DFT results

DFT (r2SCAN) predicts that orthorhombic ordered AlP0.25As0.75 (Pmm2, No. 25) (-3% strain applied along the [001] axis) has a frequency of the lowest Γ-point optical mode (negative values denote imaginary frequencies) of 96.11 cm-1, an orientation-averaged phonon thermal conductivity at 300 K of 58.02 W/m·K and an average lattice thermal conductivity of the isotopically pure crystal at 300 K of 58.02 W/m·K.